| Crystal | Space group | System | Functional | Computed direct gap E_g,dir [eV] | measured |
|---|---|---|---|---|---|
| Al2AsSb | P3m1, trigonal | constrained to the Ga2AsSb lattice | PBEsol0 | 1.826 | - |
| HgTe | P3221 | -0.75% uniaxial strain along [1-100] | DFT-PBEsol | 0.567 | unstrained HgTe (F-43m): band gap = 0.0 eV (300 K) |